First-principles data

## non-crystalline In-Zn oxide of metal composition In:Zn = 1:2, Zn atom (bonded to 3 O; to 4 O without the defect; 3.00 Å from the defect) at an O vacancy (charge +2; the missing O was bonded to 2 In and 2 Zn; nearest metals Zn at 2.3 Å, Zn at 2.3 Å, In at 2.7 Å, In at 3.0 Å and Zn at 3.0 Å)
DFT (r2SCAN) results
remark: such values missed their lab check; a learned potential made the glass
QCC C_Q for Zn-67: 50.8 MHz
asymmetry parameter η of the electric field gradient tensor: 0.45

## non-crystalline Ga-Zn oxide of metal composition Ga:Zn = 1:1, Zn atom (bonded to 4 O; 4.00 Å from the defect) at an O vacancy holding one H (charge +1; as H on metal; the missing O was bonded to 2 Ga and 2 Zn; nearest metals Ga at 1.8 Å, Ga at 2.1 Å, Zn at 2.4 Å, Zn at 2.4 Å and Zn at 3.5 Å)
LAK on r2SCAN geometries results
remark: such values missed their lab check; a learned potential made the glass
QCC C_Q for Zn-67: 20.9 MHz

## non-crystalline Ga-Zn oxide of metal composition Ga:Zn = 1:5, Zn atom (bonded to 4 O; 2.55 Å from the defect) at an O vacancy (charge +2; the missing O was bonded to 4 Zn; nearest metals Zn at 2.1 Å, Zn at 2.4 Å, Zn at 2.6 Å, Zn at 3.0 Å and Ga at 3.2 Å)
HSE06 on r2SCAN geometries results
remark: such values missed their lab check; a learned potential made the glass; includes a lasting rearrangement of the glass; the sign means little, as η is near 1
QCC C_Q for Zn-67: 38.4 MHz